Simulation summary

According to r²SCAN, Co4NiPd3Si4 in I-42m (remark: doubtful) has an E_f of -0.17 eV/atom.

According to r²SCAN, Ag3RuY4 in P4/mmm has an E_f of -0.36 eV/atom.

At the r2SCAN+SOC level, AlGa2BAs4 in I-42m (remark: doubtful: it includes the strain energy of another functional's geometry) shows an E_f of -0.33 eV/atom.

According to SCAN, CaGeN in P4/nmm has an E_f of -0.82 eV/atom.

At the GGA-PBEsol level, Ca6SeTe3S2 in C2 shows an E_f of -1.86 eV/atom.

According to r2SCAN+D3(BJ)-ATM, In3AlBa2Se4Te4 in Pm has an E_f of -1.13 eV/atom.

At the DFT-LDA level, BiLaBa2O6 in R-3 (remark: doubtful: it includes the strain energy of another functional's geometry) shows an E_f of -2.76 eV/atom.

At the PET-MAD-S 1.6 (machine-learned potential) level, AlZnTa2 in Amm2 shows an E_f of -0.16 eV/atom.

According to OFR2, W2IrRh in Cmmm has an E_f of -0.23 eV/atom.

According to GGA-PBEsol, ScAgSe2 in R-3m has an E_f of -1.04 eV/atom.

At the r²SCAN level, AuAg3Ta4Zr4 in I4mm shows an E_f of -0.13 eV/atom.

According to r2SCAN-L, Mg2HgZn3Te6 in P3m1 (remark: doubtful: it includes the strain energy of another functional's geometry) has an E_f of -0.60 eV/atom.

According to GGA-PBEsol, TiGeO4 in Pmc21 has an E_f of -2.37 eV/atom.

According to MS1, Cd4HgTe5 in I-4 (remark: doubtful: it includes the strain energy of another functional's geometry) has an E_f of -0.41 eV/atom.

At the optPBE-vdW level, Cu2TiTe3 in Imm2 shows an E_f of -0.26 eV/atom.

At the GAM level, AlSc2InSb4 in R3m shows an E_f of 0.08 eV/atom.